Computed values

* rhombohedral NiAl3 in R-3m, -0.75% biaxial strain in the (0001) plane: rev-vdW-DF2 density of states within about 0.2 eV of the Fermi level 0.308 states/eV per atom, mean Fermi velocity 7.238 10⁵ m/s
* monoclinic Ir2PtNiSi4 in Pm, +4.5% uniaxial strain along [001]: PBE density of states within about 0.2 eV of the Fermi level 0.287 states/eV per atom, energy relative to the unstrained cell 16.28 meV/atom, uniaxial stress, positive in tension 7.985 GPa